r²SCAN gives a rhenium substitutional on gallium (Re_Ga) in zinc-blende gallium(III) phosphide (in its lowest form at each charge) (remark: not checked against measurements) an isotropic elastic dipole in charge state 0 (positive for lattice expansion) of -0.8 eV.